First-principles data

When a substitutional C impurity at the O site (CO) in B1 MgO (charge +2, spin 1, about C2v symmetry, nucleus: Mg with 5 O at 1.90 to 2.16 Å and 1 C at 2.10 Å, 2.1 Å from the atom with the most spin, mean of 2 alike) is calculated with r2SCAN on HSE06 geometries (remark: this charge is never the stable one), the quadrupole coupling eQVzz/h of ²⁵Mg is 9.66 MHz and the net spin on the atom (in its Voronoi cell) is 0.038 electrons.